orthorhombic Cl6KMn2Rb (No. 65) | LDA (remark: doubtful: it includes the strain energy of another functional's geometry) | energy of mixing from KMnCl3 and RbMnCl3 in the P4/mbm structure: 2.569 meV/atom